First-principles data

At the HSE06 level, an N vacancy with added F near the interface of SiO2 on the polar faces of GaN (1.3 Å into the GaN from interface 1, the Ga face, (0001), of GaN against SiO2) (remark: one site in one model; the defect moves or rebonds away from this site; includes a wider rearrangement of the stack; a lower state of another sort isn't counted; its rebonding leaves an atom further out short of a bond; not checked against measurements) shows an E$_{bind}$(F) (relative to the isolated atom, ε$_{F}$ at the VBM of GaN, positive if exothermic) of 2.44 eV and a binding energy with respect to free atomic fluorine for a mid-gap Fermi level in GaN (positive means favourable) of 4.05 eV.
At the HSE06 level, a Mo interstitial (Mo$_{i}$) in cubic Sc$_{2}$O$_{3}$ (μ$_{i}$ = μ$_{i}$(pure element) for every species) (remark: a lower state may be missing; an unsure finite-size correction; a hybrid suits this metal reservoir poorly; not checked against measurements) shows a formation energy at the VBM for charge state +6 of -8.81 eV.
According to r²SCAN, the vacancy–Ca complex (VGa–CaGa) in GaN (spin magnetic moments of 2 and 1 μB in charge states +2 and +1, respectively) (remark: the same atoms are lower as another defect; one charge would lose its carrier to a band; such energies were too low in their lab check) has a vertical emission energy for radiative electron capture at charge state +2 of 2.05 eV and a vertical optical transition energy for hole ionization at q = +2 of 0.31 eV.
According to RPBE, Re4 cluster on Ir(111) (most stable structure located, not reacted with the substrate) (remark: the same calculation in r2SCAN+rVV10 missed its lab check) has an average adatom–adatom binding energy per atom of the cluster, isolated-adatom reference (positive = attractive) of 0.74 eV, an energy to remove one atom from the cluster as an isolated adatom of 0.96 eV, a formation energy per metal atom (reference: bulk metal) of 1.42 eV, an average binding energy per atom of the supported cluster, free-atom reference (positive = bound) of 5.62 eV and an E_2 + E_2 − E$_{N}$ (adsorbed clusters, N the total number of atoms) of 1.79 eV.
According to HSE06, a Si vacancy with added 4 H near the interface of HfO$_{2}$ on Si(001) (in the silicon, 3.1 Å away from interface 1 with HfO$_{2}$, top (001) face) (remark: one site in one model; includes a wider rearrangement of the stack; its rebonding leaves an atom further out short of a bond; not checked against measurements) has a binding energy w.r.t. 4 gas-phase H atoms (positive when bound), mid-gap Fermi level of Si of 11.15 eV.
According to rev-vdW-DF2 with HSE06 band edges, a Pd-for-Al substitution (PdAl) in Al$_{8}$SbAs$_{7}$ [F-43m, cubic] (ordered alloy, 16e site, 3 As + 1 Sb neighbours at a mean 2.49 Å, pure elements as reservoirs) (remark: a lower state may be missing; not checked against measurements) has a formation energy ΔE$_{f}$ with the Fermi level at the center of the bandgap of 1.92 eV and a most stable charge state with the Fermi level at midgap of 0.00 e.
According to r2SCAN on HSE06 geometries, the Si–Si complex (SiY–SiY) in cubic Y$_{2}$O$_{3}$ (charge +1, spin 1/2, on the Y site with 6 O at a mean 2.28 Å and the Y site with 6 O at a mean 2.28 Å, about C1 symmetry, nucleus: O with 4 Y at 2.20 to 2.33 Å, 3.99 Å from the atom with the most spin) (remark: this charge is never the stable one) has a ¹⁷O quadrupolar coupling constant C$_{Q}$ of -0.73 MHz and an atomic spin population (Voronoi partitioning) of 0.054 electrons.
At the r2SCAN+rVV10 level, a gain peak (mostly the symmetric C-H stretch of CH3 bonded to C) in the infrared difference spectrum (after less before, reacting groups only, field normal to the surface, 20 cm-1 line width) of the step AsH2C(CH3)3(g) → AsHC(CH3)3* + H* (at two bonded surface atoms (bare Al and bare As)) on AlAs(110) (clean surface) (cell area 1.4 nm²) (remark: not checked against measurements; the product may have lower forms) shows an IR intensity increase ΔI per cell, as one line of the same peak height of 49 km/mol.
At the r2SCAN on HSE06 geometries level, the O–N complex (OP–NP) in InP (charge 0, spin 1/2, about Cs symmetry, nucleus: P with 4 In at 2.55 to 2.60 Å, 4.44 Å from the atom with the most spin, mean of 2 alike) shows an atomic spin population (Voronoi partitioning) of 0.016 electrons.
At the HSE06 on r2SCAN geometries level, an O atom (bonded to 2 Ga and 1 Zn; 3.48 Å from the defect) at an O vacancy (charge 0; the missing O was bonded to 3 Ga and 1 Zn; nearest metals Ga at 1.6 Å, Ga at 1.8 Å, Ga at 2.1 Å, Zn at 2.7 Å and Ga at 3.5 Å) in amorphous Ga-Zn oxide (Ga:Zn = 5:1) (remark: such values missed their lab check; a learned potential made the glass) shows a nuclear quadrupole coupling constant C_Q of ¹⁷O of 6.39 MHz.
According to PBEsol on r2SCAN geometries, V on Ti's site in amorphous Ti42Si8N50 (mean over sites) (remark: not checked against measurements; a learned potential made the glass; other atoms move most in some hops; sites were chosen for an easy hop of the host's atom) has an energy barrier for hopping into an adjacent Ti vacancy of 1.32 eV and an activation energy offset from titanium self-diffusion by vacancy hopping (migration energy difference minus vacancy binding energy) of 0.18 eV.
According to DD-PBE0 on HSE06 geometries, an Ag-for-Hf substitution (AgHf) in HfZrO$_{4}$ [Pc, monoclinic] (polar orthorhombic phase, Hf and Zr in alternate (001) planes, charge 0, spin 1/2, about C1 symmetry, nucleus: O with 1 Ag at 2.06 Å, 2 Zr at 2.15 to 2.31 Å and 1 Hf at 2.19 Å, 2.64 Å from the atom with the most spin) has a ¹⁷O A$_{iso}$ of -4.41 MHz, a ¹⁷O anisotropic hfi parameter (A∥ − a)/2 of -3.00 MHz, a ¹⁷O quadrupolar coupling constant C$_{Q}$ of -5.06 MHz and an atomic spin population (Voronoi partitioning) of 0.015 electrons.
According to DD-r2SCAN, the B–Au complex (BSi–AuSi) in Si (spin magnetic moments of 1 and 2 μB in charge states +1 and 0, respectively) (remark: the spin is unsure) has a mass-weighted lattice relaxation ΔQ between the +1 and 0 charge states of 1.26 amu^½ Å and a maximum atomic displacement between charge states +1 and 0 of 0.07 Å.
At the r2SCAN+rVV10 level, the reaction 1/2 F2(g) → F(surface) on F/Pd(111) with 5.1 F atoms nm⁻² adsorbed on the originally clean surface (0.79 nm² surface cell) (remark: this method missed its lab check; its electronic state is in doubt; r2SCAN+rVV10's magnetism here may be an artefact) shows an average ΔE of reaction over the coverage range from zero to the present coverage of -2.45 eV and a mean differential reaction energy over the coverage step from 3.8 per nm² to this coverage of -2.25 eV.
At the HSE06 ΔSCF level, a Si atom (bonded to 1 O at 1.61 Å, 2 N at 1.72 to 1.87 Å and 1 C at 1.86 Å; 2.0 Å from the defect's centre; 0.7 Å into the 4H-SiC from the interface) at interstitial H (charge +1; 1.9 Å into the 4H-SiC from the interface) in a stack of model of the nitrided SiO$_{2}$–4H-SiC(11-20) interface (remark: atoms' shifts narrowly missed their lab check; one small model of the interface; the frozen core made Si's shifts 12% too large in test molecules) shows a Si 2p BE shift vs. the same atom without the defect of 1.16 eV.
At the r²SCAN level, a W_Al substitutional defect at the Σ7 (321)[-111] symmetric tilt GB in NiAl (CsCl type) (1 solute atom per 0.92 nm²) (remark: not checked against measurements) shows a Rice-Wang strengthening energy per solute atom (positive = strengthening, negative = embrittling), solute in its most stable site on either fracture surface of 0.09 eV, a ΔW$_{sep}$ (solute at its lowest-energy fracture-surface site) of 0.02 J/m² and an E$_{seg}$^FS (substitutional in bulk NiAl → lowest-energy site on either fracture surface, negative = bound) of -0.35 eV.
According to harmonic transition-state theory on optB88-vdW//rev-vdW-DF2, the reaction CCCHCHCC* → CHCHCC* + C2* on Si/Ti-terminated Ti5Si3(0001) (remark: the same calculation in rev-vdW-DF2 missed its lab check on barriers; the program warned about an electronic state) has a log10 k$_{f}$(200 °C) in s⁻¹ of 1.5, a log10 k$_{f}$(300 °C) in s⁻¹ of 3.5 and a log10 k$_{f}$(400 °C) in s⁻¹ of 5.0.
At the r2SCAN ΔSCF on r2SCAN+rVV10 geometries level, a surface O atom (bonded to 2 Sn, and to Sn of the adsorbate; 0.7 Å below the adsorbate-free surface's top heavy atom) beside the adsorbed product of the step O-H* + O-Sn(NMe2)3* → (O)2Sn(NMe2)2* + HNMe2 (earlier: Sn(NMe2)4 binds at O-H and loses NMe2 as HNMe2) on hydroxylated rutile SnO$_{2}$(110) with surface densities of 4.7 terminal and 4.7 bridging OH per nm² (surface coverage 0.78 nm⁻²) (remark: its lab check passed, but had no case like this; the product may have lower forms) shows an O 1s BE (vs. E$_{vac}$ of the adsorbate-free surface, one-point calibration to experiment) of 536.52 eV, a XPS chemical shift of O 1s from the substrate component of 0.51 eV, an O 1s CLS in the initial-state approximation, relative to the substrate peak of 0.45 eV and a final-state component of the O 1s CLS (referenced to the substrate line) of 0.06 eV.
At the LAK on r2SCAN geometries level, an O atom (bonded to 1 In and 1 Ga; 2.58 Å from the defect) at interstitial H (charge -1; as H on metal; nearest metals In at 1.9 Å, In at 2.0 Å, Ga at 3.2 Å, Ga at 3.2 Å and In at 3.5 Å) in non-crystalline In-Ga oxide of metal composition In:Ga = 1:2 (remark: such values missed their lab check; a learned potential made the glass; usually not the lowest form at this charge; includes a lasting rearrangement of the glass) shows a nuclear quadrupole coupling constant C_Q of ¹⁷O of -5.79 MHz.
According to HSE06-D3(BJ)//r2SCAN+rVV10, the ligand transfer F* + SiHCl(CH3)2 → Cl* + SiHF(CH3)2, which hands Cl to a top Al atom (originally bonded to 5 F) on α-AlF$_{3}$(11-20) surface (1.39 nm² surface cell) (remark: r2SCAN+rVV10 missed its lab check on barriers; a lower path may exist) has an energy barrier from the adsorbed state of 0.83 eV, a TS energy relative to separated reactants of -0.19 eV and a barrier for the reverse step, starting from the adsorbed products of 0.48 eV.
At the HSE06 on r2SCAN geometries level, an O atom (bonded to 1 In, 1 Ga and 1 Zn; 3.35 Å from the defect) at interstitial H (charge -1; as a hydroxyl; nearest metals Zn at 2.4 Å, Zn at 2.5 Å, Zn at 2.6 Å, Zn at 2.7 Å and In at 2.8 Å) in amorphous In-Ga-Zn oxide (In:Ga:Zn = 1:1:2) (remark: such values missed their lab check; a learned potential made the glass; it may ionize in a larger cell; metals trap two of the electrons, and in HSE06 such forms are almost never as stable as charge +1) shows a nuclear quadrupole coupling constant C_Q of ¹⁷O of 4.60 MHz.
According to DD-PBE0 on HSE06 geometries, N on O's site next to Ti on In's site in bixbyite In2O3 [Ia-3] (charge +1, spin 1/2, on the In site with 6 O at a mean 2.19 Å, about C1 symmetry, nucleus: In with 5 O at 2.18 to 2.21 Å and 1 N at 2.28 Å, 2.28 Å from the atom with the most spin) (remark: this charge is never the stable one) has a C$_{Q}$(¹¹⁵In) of 168 MHz and an atomic spin population (Voronoi partitioning) of -0.002 electrons.
At the r2SCAN+rVV10 level, the band of the skeletal bend at CH bonded to two C and Ir (mixed with the skeletal bend at Ir bonded to four C and two O; the higher in wavenumber of 2 such; one mode per cell) at the reacting site after the step O-H* + Ir(EtCp)(cod) → O-Ir(cod)* + EtCpH (cod = 1,5-cyclooctadiene) on Q³ α-cristobalite SiO$_{2}$(101) surface (4.9 SiOH nm⁻²) (cell area 1.6 nm²) (remark: not checked against measurements; the product may have lower forms) shows an IR band intensity per simulation cell (electric field along the surface normal) of 0.3 km/mol.
At the r2SCAN+rVV10 level, a free-standing (001) film of 6 cation layers cut from monoclinic (P21/c) ZrO2 (2×1 cell, bare, doped with 1 Sr for Zr and 1 O vacancy per 54 Å² cell, dopants in the outermost cation layer) (remark: this method missed its lab check; the doped film is only metastable with the dopants in the middle) shows a segregation energy from the film center, negative if favorable of -2.098 eV per Sr.
According to rev-vdW-DF2, an ordered monolayer of the thiol C12H23F3S (R-SH → RS* + H*, R = 12,12,12-trifluorododecyl, H* on a surface anion) on rutile TiO$_{2}$, clean (110) surface (surface density 2.61 molecules per nm², 1 in each cell) (remark: this kind of calculation missed its lab check; sensitive to the slab's thickness; such changes were mostly too negative) has a ΔΦ (vacuum level shift, no band bending) of -0.34 eV.
At the PBE0-D3(BJ)//ωB97X-D3(BJ) level, the gas-phase dissociative electron attachment e⁻ + SbMe2(tBu) → SbMe2⁻ + tBu (remark: not checked against measurements) shows a minimum energy thermochemically required for the reaction at 0 K of 1.25 eV.
At the PBEsol on HSE06 geometries level, Ta on Hf's site next to interstitial H in HfO2 [Pca21] (charge -3, spin 1/2, about C1 symmetry, nucleus: Ta with 1 H at 1.79 Å and 6 O at 2.11 to 2.35 Å, part of the defect and with the most spin) (remark: transition-metal guests' couplings missed their lab check; much of the isotropic part may be the PAW potential's error; the PAW potential made test molecules' isotropic parts too large; the electron may be partly the host's own; the orbital term is left out, and may be large; the isotropic part lacks core polarization) shows a ¹⁸¹Ta isotropic hyperfine constant a of -149 MHz.
According to HSE06, interstitial H in amorphous In-Ga-Sn-Zn oxide (In:Ga:Sn:Zn = 2:1:1:2) (mean over sites) (remark: a learned potential made the glass; probably too shallow; leaves out levels buried in the valence band, so may be too shallow) has a filled Kohn-Sham defect level of H relative to the conduction band minimum (CBM) in the -1 charge state of -1.89 eV.
According to harmonic transition-state theory on RPBE//rev-vdW-DF2, the reaction Si2Cl6* → 2 SiCl3* on Ni-terminated δ-Ni2Si(100) (axes b < a < c) precovered with 13.4 Si per nm² (surface cell area 1.05 nm²) (remark: the surface itself rearranges; a lower path, on which other bonds change too, may exist; only an estimate, as no saddle converged) has a log₁₀(k_−1/s⁻¹), reverse step, per site with θ = 1 for each reacting adsorbate, T = 300 °C of -12.6.
At the r2SCAN+rVV10 level, 1L SnGeSSe (SnS-type, top Ge/Se, bottom Sn/S) (after relaxation of an initially polar structure) (remark: not checked against measurements) shows a unit-cell length along the armchair direction of 4.495 Å, a zigzag lattice constant of 3.870 Å, a thickness measured from the bottom atomic plane to the top atomic plane of 2.75 Å, a polar cation displacement along the armchair direction of 0.508 Å, an in-plane 2D polarization of 422 pC/m and an electric potential of the vacuum above relative to the vacuum below of -0.420 V.
According to HSE06 on r2SCAN geometries, an O atom (bonded to 2 Ga and 1 Zn; 3.82 Å from the defect) at interstitial H (charge -1; as H on metal; nearest metals Zn at 1.7 Å, Zn at 1.8 Å, Ga at 3.1 Å, Zn at 3.1 Å and Ga at 3.2 Å) in amorphous In-Ga-Zn-O (In:Ga:Zn = 3:2:1) (remark: such values missed their lab check; a learned potential made the glass; usually not the lowest form at this charge) has a nuclear quadrupole coupling constant C_Q of ¹⁷O of 6.00 MHz.
According to HSE06-D3(BJ)//r2SCAN+rVV10, the reaction Cl* → Cl(g) (desorption of a radical) at a surface Al atom on otherwise adsorbate-free AlSb(110) surface (nothing adsorbed on one neighboring Sb, simulation cell of 1.61 nm²) (remark: not checked against measurements) has a desorption energy (E$_{des}$) of 3.40 eV.